Calculations on Cu2ZnSiSe4 [Pmn2_1, no. 31] with AK13 yield a calculated widest gap near the Fermi level of 1.374 eV and a calculated gap between filled and empty levels of 1.374 eV. In experiments on Cu2ZnSiSe4 (Pmn21), the band gap is 2.2 eV (orthorhombic, wurtzite-derived).
With DD-RSH-CAM, we obtain for Rh substituting for Al in Sr2AlNbO6 [Fm-3m] (1 in 4) a calculated widest gap near the Fermi level of 5.597 eV and a calculated gap between filled and empty levels of 5.597 eV.